First-principles data

NH3 adsorbed on Ru(0001) precovered with 9.8 CH per nm², 1.02 nm² cell by rev-vdW-DF2 → shortest bond from adsorbate N to surface Ru 2.20 Å, N-H bond length within the adsorbate 1.02 Å